DFT results

Compound  Space group  System  Theory  Remark  Result
BaSrC<sub>2</sub>O<sub>6</sub>  Pm  -  PBEsol  -  hole mass (harmonic mean over directions) 2.246 m_e; shear modulus (Hill average) 23.18 GPa; Young's modulus (Hill average) 61.21 GPa; highest zone-centre vibration of the computed cell 1441 cm⁻¹; energy of mixing from BaCO3 and SrCO3 in the P21/m structure 8.865 meV/atom; Poisson's ratio (Hill average) 0.320
Zn6SeTe5  P3m1  -  PBEsol  -  bulk modulus 52 GPa
HfTiNbN<sub>3</sub>  I4mm  3 GPa  LDA  -  density of states within about 0.2 eV of the Fermi level 0.335 states/eV per atom
CaZn2In  P4/mmm  on the lattice of CaAu2In  GAM  -  lowest optical phonon at the zone centre (negative if imaginary) 52.40 cm⁻¹
FeIr<sub>7</sub>  Fm-3m  -  BEEF-vdW  not the ground state  formation energy -0.02 eV per atom
MnCoNiIn  F-43m  -  r2SCAN  without LO-TO splitting  highest zone-center phonon frequency 242 cm⁻¹
LaPt<sub>2</sub>Al<sub>2</sub>  P4/mmm  -  HISS  -  volume 19.7 Å³ per atom
Sn<sub>2</sub>CdO<sub>2</sub>Cl<sub>2</sub>  C2/m  -  HSE06  -  calculated smallest direct gap 3.125 eV
SrHOBr  P6<sub>3</sub>mc  -  LDA  -  calculated band gap 4.11 eV
Ca<sub>3</sub>Sn<sub>2</sub>PbSe<sub>6</sub>  C2/m  -  HSE06  -  calculated band gap 0.28 eV
Ba2Ga3Si  P6/mmm  -1% biaxial strain in the (11-20) plane  PET-OMat-S (machine-learned potential)  without LO-TO splitting  highest zone-center phonon frequency 295 cm⁻¹
VTa<sub>4</sub>HfC<sub>6</sub>  P-3m1  -  PET-OMAD-S (machine-learned potential)  -  elastic constant C44 209.3 GPa; Poisson's ratio (Hill average) 0.253; longitudinal speed of sound in a polycrystal 6.262 km/s; transverse speed of sound in a polycrystal 3.599 km/s; elastic Debye temperature 539.0 K
Na<sub>2</sub>TeBr<sub>4</sub>I<sub>2</sub>  I4/m  -  HSE06  -  calculated band gap 2.04 eV
Ni2Co3  I4/mmm  -  HSE06  doubtful: it includes the strain energy of another functional's geometry  formation energy -0.04 eV per atom
TiNbCo<sub>4</sub>Al<sub>2</sub>  Pmm2  -  PBEsol  -  resistivity at 300 K 75.9 μΩ cm
SrCrF<sub>6</sub>  P312  fixed SrMoF<sub>6</sub> cell  rSCAN  -  largest spin moment on one atom 1.931 μB
SrLiZn<sub>2</sub>Ga  Imm2  -  OFR2  -  formation energy -0.21 eV per atom
ordered Sn<sub>0.3</sub>Ge<sub>0.1</sub>Si<sub>0.6</sub>  R3m  +2.25% [0001]/[11-20] shear strain  r2SCAN  -  energy relative to the unstrained cell 1.683 meV/atom; shear stress 0.978 GPa
NaBaAgSnSe4  I-4  -  HISS  -  calculated band gap 2.17 eV
CdGaAlSSe<sub>3</sub>  P1  -  AM05  -  hole mass (harmonic mean over directions) 0.513 m_e
Sr4S2BrCl3  Cm  -  r2SCAN  -  static dielectric constant 6.7
IrAgCu2  P4/mmm  at 5 GPa  r2SCAN+SOC  -  volume 13.3 Å³ per atom
TiPtSe<sub>4</sub>  P-3m1  -  r2SCAN+D3(BJ)  -  lattice constant a 3.639 Å; lattice constant c 11.39 Å; density 7.103 g/cm³; mean distance to the nearest neighbour 2.532 Å
VGaFe<sub>2</sub>  P4/mmm  fixed VGaRu<sub>2</sub> cell  r2SCAN  doubtful  largest spin moment on one atom 2.586 μB